Computed values

According to r2SCAN+SOC, tetragonal GaZn8Ti10Ge in I4/mmm has a cell volume per atom of 15 Å^3/atom.
According to OFR2, trigonal Ge2Sn4Se5Te in P3m1 has a formation energy per atom of -0.3 eV/atom.